Calculated properties

## gaseous MoMeF4⁺, singlet, cation of: tetrafluoro(methyl)molybdenum
ωB97X-D3(BJ) results
remark: a ground state's spin is unsure
largest F-Mo-F angle: 164 degrees